When F on O's site in amorphous InGaZnO4 (at an O site originally bonded to Ga at 1.85 Å, Ga at 1.86 Å, Zn at 2.11 Å) is calculated with HISS (remark: a learned potential made the glass; not checked against measurements; one site in one model), the reaction energy for filling the oxygen vacancy with ½F₂ (charge state 0 → +1, Fermi level at the CBM, negative if favorable) is -4.52 eV and the reaction energy for filling the oxygen vacancy with ½F₂ (charge state +2 → +1, Fermi level at the CBM, negative if favorable) is -5.29 eV.